{"formula": "diamond cubic Si", "sg": "Fd-3m", "case": "Au on Si's site next to Sb on Si's site, charge +1, spin 1/2, about Cs symmetry, nucleus: Au with 3 Si at 2.41 to 2.42 Å and 1 Sb at 2.61 Å, part of the defect, 2.42 Å from the atom with the most spin", "xc": "HSE06", "remark": "transition-metal guests' couplings missed their lab check; the ground state is unsure", "smallest-magnitude principal value of the ¹⁹⁷Au hyperfine tensor [MHz]": 4.66, "A(¹⁹⁷Au) principal value (second largest in magnitude) [MHz]": -53.2, "largest-magnitude principal value of the ¹⁹⁷Au hyperfine tensor [MHz]": -55.6, "core contribution to the ¹⁹⁷Au Fermi-contact term (A1c) [MHz]": -2.40}
{"formula": "tetragonal strontium titanate", "case": "substitutional Au impurity at the Ti site, charge -2, spin 1/2, about C1 symmetry, nucleus: Au with 6 O at 2.09 to 2.33 Å, part of the defect and with the most spin", "xc": "HSE06", "remark": "transition-metal guests' couplings missed their lab check; this charge is never the stable one; some of the distortion may be the host's own; the orbital term is left out, and may be large", "smallest-magnitude principal value of the ¹⁹⁷Au hyperfine tensor [MHz]": -150, "A(¹⁹⁷Au) principal value (second largest in magnitude) [MHz]": -151, "largest-magnitude principal value of the ¹⁹⁷Au hyperfine tensor [MHz]": -229, "core contribution to the ¹⁹⁷Au Fermi-contact term (A1c) [MHz]": -102}